Task: estimate the GGA-PBEsol result for the band of the rock of CH3 bonded to Si (the 3rd highest in wavenumber of 3 such; one mode per cell) at the reacting site after the step O-H* + SiMe3(NMe2) → O-SiMe3* + HNMe2 on OH-terminated Si(111) (one OH per surface Si atom) (lateral cell size 1.2 nm²) (remark: not checked against measurements; an idealized termination; the product may have lower forms; rough, from few k-points).
Answer: infrared intensity (per cell, summed over both in-plane directions) 0.4 km/mol

Task: estimate the r²SCAN result for Be on Ta's site in TaC [Fm-3m] (remark: not checked against measurements).
Answer: solution energy (against bulk Be and bulk Ta) 2.70 eV

Q: What does r²SCAN give for interstitial hydrogen in amorphous indium gallium magnesium oxide (In:Ga:Mg = 1:1:1) (mean over O sites coordinated by 2 Ga and 1 Mg) (remark: a learned potential made the glass; not checked against measurements)?
A: The energy relative to the average O site (charge +1) is -0.01 eV.

Task: estimate the HSE06 ΔSCF on r2SCAN+rVV10 geometries result for an O atom (in a molecule with no bond to the surface; bonded to C and Hf; one of 4 alike) of intact adsorbed Hf(OMe)4 on α-cristobalite SiO2(101) surface with 2.4 OSi(CH3)3 and 2.4 OH groups per nm² (surface concentration Γ = 0.61 nm⁻²) (remark: not checked against measurements; one of several forms of this termination).
Answer: core-level O 1s binding-energy shift (relative to O bonded to C and Hf in gaseous Hf(OMe)4) -0.45 eV

Task: estimate the r²SCAN result for a Cl_{P} center in GaP (charge-neutral defect, Cl displaced from the lattice site after relaxation).
Answer: displacement of Cl from the lattice site 0.95 Å

Q: What does HSE give for La on Zr's site next to La on Zr's site in ZrSiO4 [I41/amd] (charge +2, spin 2, about C2 symmetry, nucleus: La with 8 O at 2.30 to 2.73 Å, part of the defect, 4.85 Å from the atom with the most spin, mean of 2 alike) (remark: the defect's images may have set the spin's place)?
A: The net spin on the atom (in its Voronoi cell) is 0.009 electrons, the net s spin on the atom (in its PAW sphere) is 0.001 electrons, the net p spin on the atom (in its PAW sphere) is 0.008 electrons, the net d spin on the atom (in its PAW sphere) is -0.001 electrons and the net f spin on the atom (in its PAW sphere) is 0.001 electrons.

Task: estimate the r2SCAN with HSE06 band edges result for Ce on Al's site in ScAl7N8 [Cm] (an ordered alloy, on the 2a site with 4 N neighbours at a mean 1.91 Å, with the pure elements as reservoirs) (remark: not converged with the cell's size; not checked against measurements).
Answer: formation energy with Fermi level in mid gap 1.84 eV and most stable charge with Fermi level in mid gap 1 e

Task: estimate the RPBE//rev-vdW-DF2 result for AlH(CH3)2* → AlH(CH3)* + CH3* on Al/Rh-terminated RhAl(110) with 15.8 Rh/nm² preadsorbed (simulation cell of 1.01 nm² in the surface plane) (remark: the barrier may be far too high, as the top wasn't joined to the reactant; no saddle, as the path falls straight to the products).
Answer: energy of the proposed path's top relative to the gas-phase reactant -1.87 eV

Task: estimate the HSE06-D3//r2SCAN+rVV10 result for adsorbed WF6 on bare amorphous HfO2 (coverage 0.84 per nm², reacted: split into WF5 (on Hf and O) and F (on Hf), 1 W-F bond opened) (remark: not checked against measurements; one small patch, and a learned potential made the glass; other products may be lower).
Answer: reactive adsorption energy from the gas (negative if exothermic) -3.30 eV

Q: What does r2SCAN on HSE06 geometries give for Sc on Zr's site next to Y on Zr's site in monoclinic ZrO2 [P21/c] (charge -1, spin 1/2, about C1 symmetry, nucleus: O with 1 Sc at 2.15 Å, 1 Zr at 2.18 Å and 1 Y at 2.36 Å, with the most spin) (remark: this charge is never the stable one; in a test radical the isotropic part was over 25% off the all-electron value)?
A: The isotropic ¹⁷O hyperfine coupling a is -84.9 MHz and the axial ¹⁷O hyperfine coupling b (A∥ = a + 2b) is -111 MHz.

Q: What does r2SCAN+rVV10 on r2SCAN geometries give for interstitial Rh in a-SiOₓ with stoichiometry parameter x = 1.75 (-1 charge state, Fermi level at the middle of the gap, averaged over supercells using the most stable site in each) (remark: not checked against measurements; the glass is a bond-switching model)?
A: The solution energy (against bulk Rh) is 2.68 eV and the solution energy (against a free Rh atom) is -3.11 eV.

Q: What does PBEsol on HSE06 geometries give for S on N's site next to Zr on Al's site in wurtzite AlN [P63mc] (charge -1, spin 1/2, about C1 symmetry, nucleus: Al with 3 N at 1.85 to 1.87 Å and 1 S at 2.18 Å, 3.76 Å from the atom with the most spin) (remark: the ground state is unsure; the isotropic part lacks core polarization)?
A: The isotropic ²⁷Al hyperfine coupling a is 36.6 MHz and the axial ²⁷Al hyperfine coupling b (A∥ = a + 2b) is 2.44 MHz.

Task: estimate the rev-vdW-DF2 result for an ordered monolayer of the silanetriol C10H7F17O3Si (O-H* + R-Si(OH)3 → O-Si(OH)2R* + H2O, R = 1H,1H,2H,2H-perfluorodecyl) on hydroxylated α-Al2O3(1-102), with 4.1 terminal OH and 4.1 bridging OH per nm² (2.74 molecules per nm², 2 per cell) (remark: the silanes aren't cross-linked).
Answer: number of gauche bonds in the tails 0 per cell, mean number of bonds to the surface 2 per molecule, mean bond length from the molecule's Si to the surface's O 1.63 Å and mean bond length from the molecule's O to the surface's Al 1.92 Å

Task: estimate the harmonic transition-state theory on RPBE//rev-vdW-DF2 result for the reaction Ni(CH2CHCH2)2* → Ni(CH2CHCH2)* + CH2CHCH2* on Si-terminated NiSi2(111) precovered with 2.6 N(CH3)2 per nm² (simulation cell of 1.15 nm² in the surface plane) (remark: may be too fast, as any rise to the separated fragments isn't counted).
Answer: log10 of the reaction probability per collision from the gas (300 °C, if the layer doesn't block it) -10.0

Task: estimate the PBEsol (partly with r2SCAN force constants) + T-matrix and Boltzmann transport result for an As_{i} center in 4H-SiC [P63mc, no. 186] (4H, q = +5, n_def = 1×10²⁰ cm⁻³, without phonon-carrier scattering, isotropic average) (remark: the same calculation in r2SCAN missed its lab check on dopants that give free carriers; the defect's scattering is probably a little low; from a small supercell, whose images affect the defect strongly).
Answer: lattice thermal conductivity at 200 K 261 W/(m K), lattice thermal conductivity at 400 K 115 W/(m K) and lattice thermal conductivity at 600 K 80.0 W/(m K)

Q: What does r2SCAN+rVV10 give for the band of the bend of GeH bonded to three Si (2 modes per cell) at the reacting site before the step Si-H* + Hf(NEtMe)4 → Si-Hf(NEtMe)3* + HNEtMe on Si0.5Ge0.5(100)-(2×1), with one H on each dimer atom (1.2 nm² cell) (remark: one random arrangement of the alloy)?
A: The harmonic wavenumber (intensity-weighted mean) is 568 cm-1 and the harmonic wavenumber with D in place of H is 406 cm-1.

Task: estimate the r2SCAN on r2SCAN+rVV10 geometries result for a free-standing (100) film of 6 cation layers cut from α-PbO2-type (Pbcn) GeO2 (indexed on a 4.3 × 5.3 × 4.8 Å cell, with 1 HF taken up on each face per 25 Å² cell) (remark: not checked against measurements; sensitive to the arrangement of H).
Answer: magnitude of the difference between its faces' vacuum levels 0.00 eV

Q: What does detailed balance with unit sticking on rev-vdW-DF2 give for PtF3* on Pt(111) (remark: this method missed its lab check on binding energies)?
A: The log10 of the desorption rate constant in s⁻¹ (200 °C) is -18.1, the log10 of the desorption rate constant in s⁻¹ (300 °C) is -11.8 and the log10 of the desorption rate constant in s⁻¹ (400 °C) is -7.5.

Task: estimate the ωB97M-V//ωB97X-D3(BJ) result for the gas-phase protolysis Ru(Me-amd)2(CO)2 + CH3OH → Ru(Me-amd)(CH3O)(CO)2 + HMe-amd (HMe-amd: N,N'-dimethylacetamidine, Me-amd: N,N'-dimethylacetamidinate).
Answer: Eckart tunneling factor at the highest transition state (100 °C) 1, Eckart tunneling factor at the highest transition state (200 °C) 1, Eckart tunneling factor at the highest transition state (300 °C) 1 and Eckart tunneling factor at the highest transition state (400 °C) 1

Q: What does r²SCAN give for Rh hopping between interstitial positions in Mo3Si [Pm-3n, no. 223]?
A: The Bader charge of Rh (in the lowest state) is -1.24 e, the magnetic moment of Rh (in the lowest state) is 0 μB, the relaxation volume (in the lowest state) is 23.5 Å³, the shortest Rh-Mo distance (in the lowest state) is 2.30 Å and the shortest Rh-Si distance (in the lowest state) is 2.33 Å.

Q: What does HISS + transition-state theory with a kT/h prefactor give for a three-coordinated Si dangling-bond site (all three neighbours O) near the interface of SiO2 on a Si(001) substrate, interface model 4 (3.3 Å into the amorphous SiO2 from interface 1, total charge 0, reaction: Si• + HF → Si-F + H) (remark: one path at one site in one model; the released atom ends up bonded, not free; the reactants have a lower arrangement; not checked against measurements)?
A: The log10 of the zero-point-corrected forward rate per second (at 125 °C) is 2.6 and the log10 of the zero-point-corrected forward rate per second (at 400 °C) is 7.0.

Task: estimate the r²SCAN result for a C dangling bond (backed by three Si) with B in place of the C near the interface of Al2O3 on 4H-SiC(0001) (1.1 Å into the 4H-SiC from interface 2, the C face, (000-1), of 4H-SiC against Al2O3) (remark: one site in one model; shallow levels aren't counted).
Answer: stable charge with the Fermi level at the VBM of 4H-SiC 1 e and stable charge with the Fermi level at the CBM of 4H-SiC -2 e

Q: What does LAK on r2SCAN geometries give for an O atom (bonded to 1 In and 3 Zn; 3.34 Å from the defect) at an O vacancy with one H 3.8 Å away (charge -1; as H on metal; the missing O was bonded to 3 In and 1 Zn; the metals nearest to the vacant site are Zn at 1.8 Å, In at 1.8 Å, In at 2.2 Å, Zn at 2.9 Å and In at 3.2 Å) in In-Zn-O in the amorphous phase (In:Zn at. ratio 2:1) (remark: such values missed their lab check; a learned potential made the glass; it may ionize in a larger cell; metals trap two of the electrons, and in HSE06 such forms are almost never as stable as charge +1)?
A: The quadrupole coupling C_Q of ¹⁷O is 1.33 MHz.

Task: estimate the ωB97M-V/SMD//B3LYP-D4 result for Ge–O bond cleavage in GeH(SiH3)2-OH (a cluster model of SiGe) by H3PO4 in aqueous solution (explicit solvation by 3 further H2O, 1 mol dm⁻³ etchant, associative mechanism as an alternative to the lowest route found) (remark: this method missed its lab check).
Answer: Gibbs energy barrier at 25 °C (largest rise from the reactants or any minimum reached first) 51.7 kJ/mol